DFT results

Compound & Symmetry & Functional & Remark & a-axis ρ₀λ figure of merit in the constant-mean-free-path approximation [×10⁻¹⁶ Ω m²] & Resistivity–mean free path product for transport along c, constant-λ approximation [×10⁻¹⁶ Ω m²] & Product of bulk resistivity and electron mean free path, averaged over current directions, with constant mean free path [×10⁻¹⁶ Ω m²] \\
\hline
Ag$_{2}$SrGe$_{2}$ & I4/mmm, #139 & TASK & not checked against measurements & 18.8 & 12.2 & 16.0 \\